Calculated properties

| crystal | space group | case | theory | remark | result |
|---|---|---|---|---|---|
| reaction Ru(cymene)(tmm)* → Ru(tmm)* + cymene* on Ru(0001) precovered with 3.8 NH per nm² | - | 1.59 nm² cell, cymene: p-cymene, tmm: trimethylenemethane | harmonic transition-state theory on rev-vdW-DF2 | this method missed its lab check on clean surfaces' barriers; the path may rise further; any barrier to entering the layer is left out; only an estimate, as no saddle converged; may be too fast, as any rise to the separated fragments isn't counted | log10 of the reaction probability per collision from the gas (300 °C, if the layer doesn't block it) -6.1 |
| Ru diffusion along the Σ7(321)[-111] STGB in fcc Rh | - | - | DFT (PBEsol) | the same calculation in r2SCAN missed its lab check | activation energy including any defect formation (along [-111]) 2.19 eV; activation energy including any defect formation (along [1-45]) 2.36 eV |
| the reaction MoI4* + Si* → MoI3* + SiI* on Mo/Si-terminated tetragonal MoSi2(110) | - | - | RPBE//rev-vdW-DF2 | this method puts whole depositions too far uphill | reaction energy (each species adsorbed separately) 0.51 eV |
| Mo | Im-3m | Al-S pair (Al on Mo's site and S on Mo's site), 108-site supercell, 5.11 Å apart, on lattice sites 5.23 Å apart, sharing no host neighbours | PBEsol on rescaled r2SCAN geometries | the same calculation in r2SCAN missed its lab check on indium's pairs in Cu and Ag; may not be converged with the k-mesh | binding energy (positive if they attract) 0.032 eV |
| wurtzite AlN | P63mc | Ge on Al's site next to Zn on Al's site, charge -1, spin 1/2, about C1 symmetry, nucleus: Al with 4 N at 1.84 to 1.90 Å, 3.21 Å from the atom with the most spin | hybrid DFT (HSE06) | this charge is never the stable one; the isotropic part lacks core polarization | principal ²⁷Al hyperfine value (smallest in size) 20.2 MHz; principal ²⁷Al hyperfine value (middle in size) 20.4 MHz; principal ²⁷Al hyperfine value (largest in size) 26.7 MHz |
| non-crystalline SiO2 with 4.1 F atoms per square nanometre | - | ligand transfer F* + GaCl3 → Cl* + GaFCl2, which hands Cl to a top Si atom (originally bonded to 3 O and 1 F), 1.45 nm² cell | transition-state theory on ωB97M-V//r2SCAN+rVV10 with a CCSD(T) cluster correction | r2SCAN+rVV10 missed its lab check on barriers; one patch of a glass that a learned potential made; the products lie above the transition state; the surface is metastable, as it has a lower form | log10 of the rate of crossing the barrier in s⁻¹ (from the gas at 1 Torr, per free site, 150 °C) -8.7; log10 of the rate of crossing the barrier in s⁻¹ (from the gas at 1 Torr, per free site, 250 °C) -6.9; log10 of the rate of crossing the barrier in s⁻¹ (from the gas at 1 Torr, per free site, 350 °C) -5.6; log10 of the rate constant of crossing the barrier in s⁻¹ (from the adsorbed state, 150 °C) -4.3; log10 of the rate constant of crossing the barrier in s⁻¹ (from the adsorbed state, 250 °C) -1.3; log10 of the rate constant of crossing the barrier in s⁻¹ (from the adsorbed state, 350 °C) 0.8 |
| amorphous Al2O3 on amorphous InGaZnO4 | - | In atom (bonded to 5 O at 2.04 to 2.46 Å; 2.9 Å from the defect's centre; 1.0 Å into the amorphous InGaZnO4 from the interface) at an O vacancy with added H (charge +3; 1.6 Å into the amorphous InGaZnO4 from the interface) in a stack | HSE06 ΔSCF | atoms' shifts narrowly missed their lab check; one small model of the interface; includes a wider rearrangement of the stack; an unsure alignment; atoms move off their sites; the passivant doesn't stay bonded at the defect | core-level In 3d binding-energy shift (relative to the mean line inside the amorphous InGaZnO4 without the defect) 1.32 eV |
| In-Ga-Zn oxide (amorphous, 4:2:3 metal atomic ratio) | - | O atom (bonded to 2 In, 1 Ga and 1 Zn; 3.19 Å from the defect) at an O vacancy (charge 0; the missing O was bonded to 1 In, 1 Ga and 1 Zn; nearest metals Ga at 1.7 Å, Zn at 1.9 Å, In at 2.4 Å, Zn at 3.0 Å and Zn at 3.5 Å) | LAK on r2SCAN geometries | such values missed their lab check; a learned potential made the glass | quadrupole coupling C_Q of ¹⁷O 2.86 MHz |
| rutile TiO2 | P42/mnm | Al on Ti's site next to F on O's site, charge -1, spin 1/2, about C1 symmetry, nucleus: Ti with 6 O at 1.98 to 2.04 Å, with the most spin | PBEsol on HSE06 geometries | hardly checked against measurements for such a metal; much of the isotropic part may be the PAW potential's error; the orbital term is left out, and may be large | isotropic ⁴⁷Ti hyperfine coupling a 11.0 MHz |
| isolated slab with 6 metal-atom layers built from bulk P21/c Hf0.5Zr0.5O2 in the (-111) orientation | - | Hf and Zr in alternate planes, bare, doped with 1 Y for Hf and 1 interstitial H per 44 Å² cell, dopants in the outermost cation layer | r2SCAN+rVV10 | not checked against measurements | mean change on doping in the bond vectors of cation layer 1 (counted from the face near the dopants) 0.20 Å; mean change on doping in the bond vectors of cation layer 2 (counted from the face near the dopants) 0.05 Å; mean change on doping in the bond vectors of cation layer 3 (counted from the face near the dopants) 0.02 Å; mean change on doping in the bond vectors of cation layer 4 (counted from the face near the dopants) 0.01 Å; mean change on doping in the bond vectors of cation layer 5 (counted from the face near the dopants) 0.00 Å; mean change on doping in the bond vectors of cation layer 6 (counted from the face near the dopants) 0.00 Å |
| B4 zinc(II) oxide | - | Pt_Zn defect, in its lowest form at each charge | DFT (r2SCAN) | the spin is unsure; not checked against measurements | lowest principal value of the elastic dipole (positive if it expands the crystal) (charge +2, Fermi level at the valence band top) 8.2 eV; middle principal value of the elastic dipole (positive if it expands the crystal) (charge +2, Fermi level at the valence band top) 15.0 eV; highest principal value of the elastic dipole (positive if it expands the crystal) (charge +2, Fermi level at the valence band top) 15.0 eV |
| ZrSiO4 | I41/amd | Al on Si's site next to interstitial H, in its lowest form at each charge | hybrid DFT (HSE06) | not checked against measurements | relaxation volume (charge 0) 5.6 Å³; slope of the formation energy with tensile biaxial strain in the (001) plane (charge 0) -56 meV/%; slope of the formation energy with tensile strain under uniaxial stress along [100] (charge 0, minimum over orientations) -58 meV/%; slope of the formation energy with tensile strain under uniaxial stress along [100] (charge 0, maximum over orientations) 4 meV/% |
| normal As–As bond plus one extra O atom near the interface of Al2O3 with As-terminated In0.5Ga0.5As(001) | - | 1.2 Å into the In0.5Ga0.5As from interface 1, the upper As-terminated (001) face of In0.5Ga0.5As against Al2O3 | hybrid DFT (HSE06) | one site in one model | net spin moment (charge state +2) 0.00 μB; length of the O atom's shortest bond, to As (charge state +2) 1.738 Å; intrinsic atomic orbital (IAO) charge of the O atom (charge state +2) -0.85 e |
| amorphous In-Ga-O with In:Ga = 1:1 | - | O atom (neighbours Ga at 1.94 Å (which has 3 O), In at 2.13 Å (5 O), In at 2.17 Å (6 O); 2.64 Å from the defect) at an O vacancy holding one H (charge -1; as H on metal; the missing O was bonded to 2 In and 2 Ga; nearest metals Ga at 1.9 Å, In at 2.1 Å, In at 2.2 Å, Ga at 2.3 Å and Ga at 3.6 Å) | HSE06 ΔSCF on r2SCAN geometries | not checked against measurements; a learned potential made the glass; metals trap two of the electrons, and in HSE06 such forms are almost never as stable as charge +1; without the cell's charged background, about 0.2 eV higher per unit of positive charge | core-level O 1s binding-energy shift (relative to its element's mean in the defect-free film) -1.19 eV |
| monoclinic zirconium oxide | P21/c, no. 14 | Pd_Zr defect, net spin 0 μB at charge 0 and 1 μB at charge -1 | HISS + one-dimensional multiphonon theory with HSE06 coupling | the host also self-traps holes; other routes probably dominate; such values missed their lab check badly, and real capture can be far faster | direct multiphonon capture cross-section at 300 K (hole capture at charge -1) 1.5e-19 cm² |
| zinc-blende GaP | F-43m | vacancy of Ga next to interstitial H, charge 0, spin 1, about C3v symmetry | DD-PBE0 on HSE06 geometries | such values missed their lab check; not corrected for spin contamination | zero-field splitting D (spin-spin part only) 662 MHz; size of the zero-field splitting E (spin-spin part only) 0.00 MHz |
| β-gallia | C2/m, no. 12 | Mo_Ga defect, on the Ga site with 6 O neighbours at a mean 2.00 Å, net spin 2 μB at charge +1 and 3 μB at charge 0 | r2SCAN + one-dimensional multiphonon theory with HSE06 coupling | the host also self-traps holes; from an extrapolated curve; other routes probably dominate; such values missed their lab check badly, and real capture can be far faster | direct multiphonon capture cross-section at 300 K (hole capture at charge 0) 5.2e-22 cm² |
| interstitial Co atom in amorphous SiOC with 9% C and no H | - | charge +1, mean over cells | PBEsol on r2SCAN geometries | not checked against measurements; the glass is a bond-switching model | barrier to migrate 10 Å from its lowest site 1.14 eV |
| vacuum-separated ZrO2 (101) slab containing 6 cation planes and constructed from the tetragonal structure (space group P42/nmc) | - | indexed on a 3.6 × 3.6 × 5.2 Å cell, bare, doped with 1 Sn for Zr per 45 Å² cell, dopants in the outermost cation layer | one-shot HSE06 on r2SCAN+rVV10 orbitals and geometries | the same calculation in r2SCAN+rVV10 missed its lab check | segregation energy from the film's middle (negative if favorable) -0.131 eV per Sn |
| amorphous Ga-Zn oxide (Ga:Zn = 5:1) | - | O atom (bonded to 3 Ga; 3.87 Å from the defect) at an O vacancy (charge +2; the missing O was bonded to 4 Ga; nearest metals Ga at 2.0 Å, Ga at 2.1 Å, Ga at 2.3 Å, Ga at 2.4 Å and Ga at 3.6 Å) | DFT (r2SCAN) | not checked against measurements; a learned potential made the glass; without the cell's charged background, about 0.2 eV higher per unit of positive charge; with the core hole its sign may differ | initial-state O 1s binding-energy shift (relative to its element's mean in the defect-free film) 0.73 eV; initial-state O 1s binding-energy shift (relative to the same atom without the defect) 0.39 eV |
| gas-phase dissociation AsH(NEtMe)2⁺ → As(NEtMe)2 + H⁺ | - | - | ωB97M-V//ωB97X-D3(BJ) | not checked against measurements | dissociation energy at 0 K 9.07 eV |
| amorphous In-Zn-O with In:Zn = 2:1 | - | In atom (bonded to 5 O; to 6 O without the defect; 3.03 Å from the defect) at an O vacancy holding two H (charge 0; as two H on metals; the missing O was bonded to 4 In; nearest metals In at 1.7 Å, In at 2.4 Å, In at 2.4 Å, In at 2.8 Å and Zn at 3.7 Å) | LAK on r2SCAN geometries | such values missed their lab check, which had only other elements; a learned potential made the glass; includes a lasting rearrangement of the glass; the sign means little, as η is near 1 | quadrupole coupling C_Q of ¹¹⁵In -180 MHz |
| bare (11-20) face of 4H-SiC | - | etch step CCl4(g) → CCl3 (on 1 Si) + Cl (on 1 Si), where the CCl3 is held only through its Cl, with no bond from its C to the surface (CCl4 breaking its C-Cl bond), 1.07 nm² cell | rev-vdW-DF2//r2SCAN+rVV10 | not checked against measurements | activation barrier (from the adsorbed state) 0.00 eV; transition-state energy (relative to the separated reactants) -0.83 eV; overall barrier (largest rise from any state to a later one) 0.00 eV |
| initially bare α-Al2O3(1-102), after replacing 0.8 O per nm² by 2 F each | - | reaction O(surface) + 2 HF(g) → 2 F(surface) + H2O(g), 1.22 nm² cell | RPBE//r2SCAN+rVV10 | not checked against measurements | mean reaction energy (from zero up to this coverage) -1.80 eV |